Calculated properties

crystal & space group & case & method & remark & computed band gap [eV] & experiment \\
\hline
Ag3Cu & P-6m2 & - & DFT-HSE06 & - & 0.0 & - \\
GaAl2B2P5 & Imm2 & - & DFT-PBEsol & - & 0.7 & - \\
cesium sodium hydride CsNa2H3 & Immm & (100) surface, 8.2 Å thin film & HSEsol & - & 3.7 & - \\
Sc5Al3 intermetallic & I4/mmm & - & DFT-HSE06 & - & 0.0 & - \\
hafnium copper germanide Hf2CuGe & P21/m & (010) surface, 5.6 Å thin film & DFT-HSE06 & - & 0.0 & - \\
yttrium scandium aluminum nitride YScAlN3 & Cm & - & GW (G0W0@r²SCAN) & - & 1.5 & - \\
Hf4GeC2Bi & P-6m2 & - & HISS & - & 0.0 & - \\
KTaO3 & Pm-3m & - & r²SCAN50 & - & 6.8 & band gap 3.5 eV (perovskite) \\
MnIr4 & I4/m & (110) surface, 4.2 Å film & DFT-HSE06 & not the ground state & 0.0 & - \\
cesium rubidium bromide CsRb4Br5 & Immm & (100) surface, 9.8 Å thin film & vdW-DF-cx & - & 3.6 & - \\
Sc3CAs & Cmcm & - & DFT-HSE06 & - & 0.0 & - \\
iron silicide Fe13Si2 & C2/m & - & DFT-HSE06 & - & 0.0 & - \\
SnSiTe3 & P-31m & - & DFT-r2SCAN & - & 0.0 & - \\
lanthanum titanium antimonide LaTiSb2 & P4/nmm & (100) surface, 12.7 Å thin film & r²SCAN+SOC & - & 0.0 & - \\
TaRhNiCu & I-4m2 & (100) surface, 7.6 Å film & DFT-r2SCAN & - & 0.0 & - \\
barium magnesium gold germanide BaMgAuGe2 & F222 & - & DFT-HSE06 & - & 0.0 & - \\